crystal & system & theory & remark & result \\
\hline
a-InGaZnO (In:Ga:Zn = 1:3:2) & Zn atom (bonded to 5 O at 1.94 to 2.41 Å), pristine, quenched model 5 & LAK on r²SCAN geometries & such values missed their lab check; a learned potential made the glass & ⁶⁷Zn quadrupolar coupling constant C_Q 20.4 MHz \\
a-InGaZnO (In:Ga:Zn = 5:1:6) & Zn atom (bonded to 4 O; 3.43 Å from the defect) at an O vacancy holding one H (charge -1; as H on metal; the missing O was bonded to 1 In, 1 Ga and 1 Zn; nearest metals Ga at 1.6 Å, In at 2.2 Å, Zn at 2.9 Å, In at 3.3 Å and In at 3.5 Å) & HSE06 on r²SCAN geometries & such values missed their lab check; a learned potential made the glass; it may ionize in a larger cell; metals trap two of the electrons, and in HSE06 such forms are almost never as stable as charge +1 & ⁶⁷Zn quadrupolar coupling constant C_Q 22.3 MHz \\
amorphous InGaZnO4 of low density (5.53 g/cm³) & Zn atom (bonded to 4 O at 1.94 to 1.99 Å), defect-free, quenched sample 8 & LAK on r²SCAN geometries & such values missed their lab check; a learned potential made the glass & ⁶⁷Zn quadrupolar coupling constant C_Q 10.8 MHz \\
a-InGaZnO (In:Ga:Zn = 2:1:2) & Zn atom (bonded to 4 O and 1 H; to 4 O without the defect; 1.69 Å from the defect) at an O vacancy holding two H (charge 0; as two H on metals; the missing O was bonded to 2 In, 1 Ga and 1 Zn; nearest metals Zn at 1.9 Å, In at 2.2 Å, Ga at 2.3 Å, In at 2.6 Å and Zn at 3.1 Å) & HSE06 on r²SCAN geometries & such values missed their lab check; a learned potential made the glass; includes a lasting rearrangement of the glass & ⁶⁷Zn quadrupolar coupling constant C_Q 9.9 MHz \\
amorphous ternary oxide containing gallium and zinc in a mole ratio of 1 to 5 & Zn atom (bonded to 4 O at 1.96 to 2.03 Å) (the higher in coupling of 2 such), pristine, quenched model 1 & r²SCAN with semicore states & such values missed their lab check; a learned potential made the glass & ⁶⁷Zn quadrupolar coupling constant C_Q 44.9 MHz \\
amorphous ternary oxide containing indium and zinc in a mole ratio of 1 to 1 & Zn atom (bonded to 4 O at 1.90 to 2.16 Å), pristine, quenched model 2 & r²SCAN with semicore states & such values missed their lab check; a learned potential made the glass & ⁶⁷Zn quadrupolar coupling constant C_Q 35.5 MHz \\
a-InGaZnO (In:Ga:Zn = 3:1:2) & Zn atom (bonded to 4 O at 1.93 to 2.03 Å), pristine, quenched model 2 & r²SCAN with semicore states & such values missed their lab check; a learned potential made the glass & ⁶⁷Zn quadrupolar coupling constant C_Q -12.7 MHz \\
amorphous ternary oxide containing gallium and zinc in a mole ratio of 1 to 1 & Zn atom (with a share of the trapped electrons; neighbours O at 1.96, 2.01 and 2.21 Å; nearest metal Ga at 2.38 Å; 1.82 Å from the defect) at an O vacancy holding one H (charge -1; as H on metal; the missing O was bonded to 2 Ga and 2 Zn; nearest metals Ga at 1.3 Å, Zn at 1.8 Å, Zn at 2.1 Å, Zn at 3.2 Å and Zn at 3.4 Å) & HSE06 on r²SCAN geometries & such values missed their lab check; a learned potential made the glass; metals trap two of the electrons, and in HSE06 such forms are almost never as stable as charge +1 & ⁶⁷Zn quadrupolar coupling constant C_Q 22.2 MHz; asymmetry parameter of the nuclear quadrupole interaction 0.74 \\
a-InGaZnO (In:Ga:Zn = 1:1:4) & Zn atom (bonded to 4 O at 1.97 to 2.00 Å), pristine, quenched model 4 & r2SCAN & such values missed their lab check; a learned potential made the glass & ⁶⁷Zn quadrupolar coupling constant C_Q 22.6 MHz; asymmetry parameter of the nuclear quadrupole interaction 0.78 \\
a-InGaZnO (In:Ga:Zn = 4:2:3) & Zn atom (bonded to 4 O at 1.89 to 2.08 Å), pristine, quenched model 2 & LAK on r²SCAN geometries & such values missed their lab check; a learned potential made the glass & ⁶⁷Zn quadrupolar coupling constant C_Q -32.9 MHz \\
amorphous ternary oxide containing indium and zinc in a mole ratio of 1 to 2 & Zn atom (bonded to 4 O; 3.91 Å from the defect) at interstitial H (charge +1; as a hydroxyl; nearest metals Zn at 2.4 Å, Zn at 2.6 Å, Zn at 2.6 Å, Zn at 2.6 Å and Zn at 2.7 Å) & LAK on r²SCAN geometries & such values missed their lab check; a learned potential made the glass; the structure isn't a minimum in HSE06 & ⁶⁷Zn quadrupolar coupling constant C_Q -21.5 MHz \\
a-InGaZnO (In:Ga:Zn = 1:1:2) & Zn atom (bonded to 3 O; 3.37 Å from the defect) at an O vacancy holding one H (charge +1; as H on metal; the missing O was bonded to 2 Ga and 1 Zn; nearest metals Ga at 1.7 Å, Ga at 1.9 Å, Zn at 2.0 Å, In at 3.2 Å and Zn at 3.4 Å) & r2SCAN & such values missed their lab check; a learned potential made the glass; the sign means little, as η is near 1 & ⁶⁷Zn quadrupolar coupling constant C_Q 47.9 MHz; asymmetry parameter of the nuclear quadrupole interaction 0.93 \\
amorphous Ga-Zn oxide (Ga:Zn = 2:1) & Zn atom (bonded to 3 O; 3.57 Å from the defect) at interstitial H (charge +1; as a hydroxyl; nearest metals Ga at 2.4 Å, Ga at 2.5 Å, Zn at 2.8 Å, Zn at 2.9 Å and Zn at 3.3 Å) & r2SCAN & such values missed their lab check; a learned potential made the glass; includes a lasting rearrangement of the glass & ⁶⁷Zn quadrupolar coupling constant C_Q 59.0 MHz; asymmetry parameter of the nuclear quadrupole interaction 0.19 \\
amorphous ternary oxide containing indium and zinc in a mole ratio of 1 to 3 & Zn atom (bonded to 4 O at 1.93 to 2.04 Å), pristine, quenched model 3 & r²SCAN with semicore states & such values missed their lab check; a learned potential made the glass & ⁶⁷Zn quadrupolar coupling constant C_Q 23.8 MHz \\
amorphous ternary oxide containing indium and zinc in a mole ratio of 1 to 5 & Zn atom (bonded to 4 O; 3.49 Å from the defect) at an O vacancy holding one H (charge -1; as H on metal; the missing O was bonded to 1 In and 3 Zn; nearest metals Zn at 1.8 Å, Zn at 2.2 Å, In at 2.3 Å, Zn at 2.5 Å and Zn at 3.1 Å) & LAK on r²SCAN geometries & such values missed their lab check; a learned potential made the glass; it may ionize in a larger cell; metals trap two of the electrons, and in HSE06 such forms are almost never as stable as charge +1 & ⁶⁷Zn quadrupolar coupling constant C_Q -19.9 MHz \\
a-InGaZnO (In:Ga:Zn = 1:3:6) & Zn atom (neighbours O at 1.97, 2.04 and 2.12 Å; H at 1.58 Å; nearest metal Zn at 2.78 Å; 1.58 Å from the defect) at an O vacancy holding two H (charge 0; as two H on metals; the missing O was bonded to 1 Ga and 3 Zn; nearest metals Ga at 1.9 Å, Zn at 2.0 Å, Zn at 2.0 Å, Zn at 2.3 Å and Ga at 3.4 Å) & HSE06 on r²SCAN geometries & such values missed their lab check; a learned potential made the glass; the sign means little, as η is near 1 & ⁶⁷Zn quadrupolar coupling constant C_Q 34.9 MHz; asymmetry parameter of the nuclear quadrupole interaction 0.91 \\
a-InGaZnO (In:Ga:Zn = 2:1:1) & Zn atom (bonded to 5 O; to 4 O without the defect; 2.56 Å from the defect) at interstitial H (charge -1; as a hydroxyl; nearest metals Zn at 2.5 Å, Zn at 2.6 Å, Ga at 2.7 Å, In at 2.8 Å and Ga at 3.0 Å) & HSE06 on r²SCAN geometries & such values missed their lab check; a learned potential made the glass; the structure isn't a minimum in HSE06; metals trap two of the electrons, and in HSE06 such forms are almost never as stable as charge +1; includes a lasting rearrangement of the glass & ⁶⁷Zn quadrupolar coupling constant C_Q -22.0 MHz \\
amorphous ternary oxide containing gallium and zinc in a mole ratio of 1 to 2 & Zn atom (bonded to 4 O at 1.91 to 2.12 Å), pristine, quenched model 2 & r2SCAN & such values missed their lab check; a learned potential made the glass & ⁶⁷Zn quadrupolar coupling constant C_Q 29.5 MHz; asymmetry parameter of the nuclear quadrupole interaction 0.50 \\